First-principles data

compound & space group & functional & result \\
\hline
PtIrMg2 & Fm-3m & DFT (r2SCAN) & bare plasma frequency ω_pl 7.10 eV; root-mean-square Fermi velocity 9.73 ×10⁵ m/s; product of electrical resistivity ρ and carrier mean free path λ 9.80 ×10⁻¹⁶ Ω m² \\
Zn3Au7 & C2/m & DFT (r2SCAN) & bare plasma frequency ω_pl 7.60 eV; root-mean-square Fermi velocity 11.7 ×10⁵ m/s; product of electrical resistivity ρ and carrier mean free path λ 10.4 ×10⁻¹⁶ Ω m²; lowest free-carrier plasma energy 7.03 eV; largest principal plasma frequency 8.16 eV; product of resistivity and electron mean free path along the most favourable axis 9.21 ×10⁻¹⁶ Ω m² \\
Pd3CrTi4 & P4/mmm & DFT (r2SCAN) & bare plasma frequency ω_pl 3.31 eV; root-mean-square Fermi velocity 3.09 ×10⁵ m/s; product of electrical resistivity ρ and carrier mean free path λ 14.8 ×10⁻¹⁶ Ω m²; lowest free-carrier plasma energy 2.83 eV; largest principal plasma frequency 3.53 eV; product of resistivity and electron mean free path along the most favourable axis 13.2 ×10⁻¹⁶ Ω m² \\
In5Mg & Cmmm & DFT (r2SCAN) & bare plasma frequency ω_pl 8.05 eV; root-mean-square Fermi velocity 12.4 ×10⁵ m/s; product of electrical resistivity ρ and carrier mean free path λ 10.0 ×10⁻¹⁶ Ω m²; lowest free-carrier plasma energy 7.41 eV; largest principal plasma frequency 8.46 eV; product of resistivity and electron mean free path along the most favourable axis 9.46 ×10⁻¹⁶ Ω m² \\